{"formula": "the reaction HCOOH* → HCO* + OH* on Mo(321) precovered with 7.2 Cl per nm²", "case": "1.11 nm² cell", "xc": "harmonic transition-state theory on rev-vdW-DF2", "remark": "this method missed its lab check on clean surfaces' barriers", "log10 of the reverse reaction rate per site in s⁻¹ at unit coverages and 300 °C": -4.8}